formula & symmetry & system & theory & remark & result \\
\hline
Gd3YO6 & R-3 & (14-50) surface & r²SCAN & - & surface energy σ 1.38 J/m² \\
Y6MnBi2 & P-62m & - & r²SCAN & - & volume per atom 29.2 Å3/atom \\
tetragonal Nb$_{4}$MoSn$_{2}$Si & #140 & (110) slab & the study of adsorption in BEEF-vdW (on RPBE's structures) & - & BEEF-vdW ensemble uncertainty in the H adsorption energy 0.07 eV \\
MgCu5 & F-43m & (111) surface & r²SCAN & - & surface energy σ 1.40 J/m² \\
cubic perovskite strontium stannate & - & - & HSE & - & electron complexity factor (HSE06) 1; HSE06 conduction-band effective mass in the light-mass direction 0.24 m0; largest principal electron effective mass (HSE06) 0.24 m0; assured N$_{v}$*K* for electrons (HSE06) 1; assured conduction-band density of states effective mass at the HSE06 level 0.23 m0; smallest HSE06 direct gap between the first and second conduction bands near the band edge (up to 5 eV) 3.66 eV \\
tetragonal SrGaAlTe$_{4}$ & #125 & (101) slab, slab: large & the study of adsorption in HSE06+D4 (starting from r2SCAN+rVV10's structures) & - & E$_{ads}$(H) from HSE06+D4 0.44 eV \\
orthorhombic chromium tantalate (CrTaO$_{4}$) & #65 & - & HSE & - & enthalpy of formation -2.69 eV per atom \\
triclinic Ca$_{8}$CrGe$_{7}$O$_{24}$ & #2 & - & r2SCANh & - & computed bandgap 1.85 eV \\
tetragonal NaBa$_{7}$W$_{8}$O$_{32}$ & #82 & - & B3LYP & - & enthalpy of formation -2.77 eV per atom \\
tetragonal KNaGdTaO$_{5}$ & #129 & (101) slab, slab: large & learned potential, on a structure that it relaxed and DFT didn't & - & OH adsorption energy E$_{ads}$ by machine-learned force field (MLFF-optimised geometry, not re-optimised with DFT) 2.28 eV \\
monoclinic Y$_{2}$IrGe$_{2}$ & #12 & (20-1) slab & r²SCAN & - & surface energy σ 1.00 J/m² \\
trigonal NiGeTeO$_{6}$ & #163 & - & HSE & - & magnetic moment 0.00 Bohr magnetons per atom \\
monoclinic WIn$_{15}$Sb$_{8}$P$_{8}$ & #5 & - & r2SCAN+rVV10 & - & magnetic moment 0.00 Bohr magnetons per atom \\
tetragonal LaMn$_{2}$P$_{2}$ & #139 & - & r²SCAN & - & G 40 GPa; E-modulus 102 GPa \\
orthorhombic CaVO$_{3}$ & #62 & (121) slab & r2SCAN+U+rVV10 & - & surface energy σ 1.32 J/m² \\
orthorhombic Mn$_{7}$C$_{3}$ & #62 & (101) slab & RPBE & relaxed again to a volume 10% smaller than its try's & hydrogen adsorption energy calculated with the RPBE functional -0.68 eV; nitrogen adsorption energy calculated with the RPBE functional -1.28 eV; DFT-RPBE ΔΔE_ads(H − N) 0.594 eV \\